- orthorhombic Ba2AlAu (#38), constrained to the Ba2MgAu lattice: r2SCAN meta-GGA electronic density of states near the Fermi level (within about 0.2 eV) 0.832 states/eV per atom, average electron speed at the Fermi level 2.958 10⁵ m/s, free-carrier plasma energy averaged over all directions 2.474 eV, direction-averaged ρλ 29.76 10⁻¹⁶ Ω m²
- D022 titanium trialuminide: DFT-LDA electronic density of states near the Fermi level (within about 0.2 eV) 0.423 states/eV per atom, average electron speed at the Fermi level 4.697 10⁵ m/s
- monoclinic NbVB8 (#12), external pressure of 12 GPa: LDA+SOC electronic density of states near the Fermi level (within about 0.2 eV) 0.302 states/eV per atom
- InGaPSb (P3m1): DFT (PBEsol) electronic density of states near the Fermi level (within about 0.2 eV) 0.191 states/eV per atom, average electron speed at the Fermi level 3.554 10⁵ m/s
- Ta5Rh (P4/mmm), +2% biaxial strain in the (001) plane, other dimensions held: HSE12 electronic density of states near the Fermi level (within about 0.2 eV) 0.628 states/eV per atom, total energy per atom referenced to zero strain 21.47 meV/atom, average in-plane normal stress (+ tensile, − compressive) 9.509 GPa
- hexagonal Mg3Pd2AuGa3 (#189): DFT (PBEsol) electronic density of states near the Fermi level (within about 0.2 eV) 0.348 states/eV per atom, shear modulus (VRH average) 39.35 GPa, Hill Young's modulus E_H 103.7 GPa, C11 167.9 GPa, C12 79.48 GPa, C13 72.61 GPa
- hexagonal V2Cu3Ir3 (#187), constrained to the V2Ru3Ir3 lattice: r2SCAN+SOC electronic density of states near the Fermi level (within about 0.2 eV) 0.642 states/eV per atom
- TiGaTa2C4 (P2/m): rVV10 electronic density of states near the Fermi level (within about 0.2 eV) 0.240 states/eV per atom